DFT results

| Crystal | Space group | Case | Method | Remark | ⁷³Ge hyperfine principal value A1 (ordered by increasing magnitude) [MHz] | Germanium-73 hyperfine tensor eigenvalue with the middle absolute value [MHz] | ⁷³Ge A-tensor eigenvalue of largest magnitude [MHz] |
|---|---|---|---|---|---|---|---|
| zinc-blende SiGe | F-43m, cubic | substitutional copper impurity at the silicon site, an ordered alloy, charge 0, spin 1/2, about Cs symmetry, nucleus: Ge with 1 Cu at 2.33 Å and 3 Si at 2.38 to 2.41 Å, 3.85 Å from the atom with the most spin | HSE06 | not the lowest state that a search found; not HSE06's ground state; probably depends on the cell's size; a mean over unlike nuclei or directions; sensitive to the k-mesh; rough, as it's sensitive to the k-mesh; the isotropic part lacks core polarization | -23.0 | -23.4 | -37.9 |
| diamond-cubic Ge | Fd-3m | vacancy of Ge, at the measured lattice, charge -3, spin 1/2, about C1 symmetry, nucleus: Ge with 4 Ge at 2.46 to 2.51 Å, 5.68 Å from the atom with the most spin | HSE06 | probably depends on the cell's size; sensitive to the k-mesh; the isotropic part lacks core polarization | -4.47 | -4.54 | -7.85 |